DFT results

amorphous HfO2 film on amorphous InGaZnO4, added F atom (bonded to 1 In at 2.11 Å, 1 Zn at 2.13 Å and 1 Hf at 2.72 Å; 0.9 Å into the amorphous InGaZnO4 from the interface) at an O vacancy with added F (charge +1; 0.9 Å into the amorphous InGaZnO4 from the interface) in a stack / HSE06 hybrid DFT (remark: one small model of the interface; includes a wider rearrangement of the stack) / ground-state IAO charge of F: -0.62 e
amorphous HfO2 on monolayer WSe2, added F atom (bonded to 2 Hf at 2.08 to 2.13 Å with an angle of 105°; 1.4 Å into the amorphous HfO2 from the interface) at an O dangling bond (backed by two Hf) with F in place of the O (charge 0; 1.4 Å into the amorphous HfO2 from the interface) in a stack / HSE06 on HSE06+D3(BJ) geometries (remark: one small model of the interface) / ground-state IAO charge of F: -0.48 e